Calculated properties

Formula	System	Method	Result
the gas-phase ligand exchange GeCl4 + Al(C2H5)3 → GeCl3CH2CH3 + Al(C2H5)2Cl	-	ωB97X-D3(BJ)	internuclear separation of the reacting Ge–Cl bond in the first reactant 2.11 angstrom; Mayer bond order of the first reactant's reacting germanium–chlorine bond 1.12; Hirshfeld stockholder charge of the first reactant's germanium atom 0.42 e; reacting Al-C bond distance in reactant 2 1.96 angstrom; Al–C Mayer bond order in the second reactant (reacting bond) 1.03; Hirshfeld charge of the aluminum atom in the second reactant 0.57 e
gaseous GeCl(OH)	name: chloro(hydroxo)germanium	ωB97X-D3(BJ)	internuclear separation R(Ge–Cl) 2.205 angstrom; internuclear separation R(Ge–O) 1.771 angstrom; bond angle ∠(Cl–Ge–O) 98 deg
gaseous GeCl2(NH3)⁺	doublet, cation of: amminedichlorogermanium	ωB97X-D3(BJ)	central atom–ligand distance d(Ge–Cl) 2.101 angstrom; internuclear separation R(Ge–N) 2.035 angstrom; Cl–Ge–Cl valence angle 115 deg; bond angle ∠(Cl–Ge–N) 100 deg
gaseous GeCl2(NMe2)2⁺	doublet, cation of: dichlorobis(dimethylamino)germane	ωB97X-D3(BJ)	central atom–ligand distance d(Ge–Cl) 2.100 angstrom; shortest central atom–ligand distance d(Ge–N) 1.764 angstrom; largest Ge–N separation between centre and ligand 1.969 angstrom; Cl–Ge–Cl valence angle 114 deg; smallest Cl–Ge–N bond angle 99 deg; maximum Cl-Ge-N angle 116 deg
the second transition state in the aqueous cleavage of the Ge-Cl bond of Ge(OH)3-Cl by water	3 further explicit waters, in pure water, associative path; at this point: H transfer	B3LYP-D4/C-PCM	Ge–Cl(leaving group) distance 2.400 angstrom; absolute value of the imaginary frequency 555 cm-1
gas-phase silylation reaction GeCl4 + SiH2Cl2 → GeCl3SiHCl2 + HCl	-	ωB97X-D3(BJ)	internuclear separation of the reacting Ge–Cl bond in the first reactant 2.11 angstrom; Mayer bond order of the first reactant's reacting germanium–chlorine bond 1.12; Hirshfeld stockholder charge of the first reactant's germanium atom 0.42 e; reacting H-Si bond distance in reactant 2 1.47 angstrom; H–Si Mayer bond order in the second reactant (reacting bond) 0.94
gaseous GeCl2(NMe3)	-	PBE0-D3(BJ)	R(Ge-Cl), central atom-ligand 2.245 angstrom; R(Ge-N), central atom-ligand 2.204 angstrom; q(Ge) of the central atom, IAO 0.50 e; q(Ge) of the central atom from Bader analysis 1.11 e
water-solvated Ge(OH)3-Cl	before any attack on the bond shown by the dash	B3LYP-D4/C-PCM	Ge–Cl(leaving group) distance 2.171 angstrom